PBEsol ΔSCF on r²SCAN+rVV10 geometries run on β-Si3N4 (0001) with surface densities of 6.0 nm⁻² for NH2 and 6.0 nm⁻² for NH, N atom (in C7H14HfN3; bonded to H, N and Hf; accepting an H bond from N) of the adsorbed product of the step N-Hf(C5H5)(NMe2)2* + N2H4 → N-Hf(C5H5)(NMe2)(NHNH2)* + HNMe2 (earlier: HfCp(NMe2)3 binds at N-H and loses NMe2 as HNMe2), coverage 0.67 per nm² (remark: its lab check passed, but had no case like this; the product may have lower forms) finished: binding energy E_b of the nitrogen 1s level with respect to the vacuum level of the surface without adsorbates (calibrated to one measured line) = 402.92 eV, ΔBE(N 1s) vs. the substrate peak = 2.37 eV